DFT results

## GaAl7O12 in R-3, Mg on Ga's site, in the growth that favours it most
r²SCAN with HSE06 band edges results
remark: further charges may be stable
formation energy with the Fermi level at midgap: -0.09 eV

## CoPd6Au in #123
r2SCAN meta-GGA results
magnitude of e²qQ/h at the Au site: 16.7 MHz
max. NQR freq. (Au): 8.33 MHz